DFT results

compound  case  theory  remark  log10 of the uptake rate ratio of Ru(0001) to Ta2O5 at 150 °C  log10 of the uptake rate ratio of Ru(0001) to Ta2O5 at 250 °C
bare Ru(0001) surface relative to amorphous Ta2O5 with 4.7 OH nm⁻²  initial uptake of bis(ethylcyclopentadienyl)ruthenium after the inhibitor bis(dimethylamino)dimethylsilane (100 Pa; a layer with a one-molecule gap in each cell wherever it stays), P_prec = 10 Pa  transition-state theory on optB88-vdW//r²SCAN+rVV10 (no better than guessing on published processes)  r2SCAN+rVV10 missed its lab check on sticking probabilities; first steps on ideal surfaces, not a film's selectivity; one patch of a glass that a learned potential made; the slab has a lower form; this approach missed its lab check on selectivity; uptake on Ru(0001) may be too high  21.2  17.1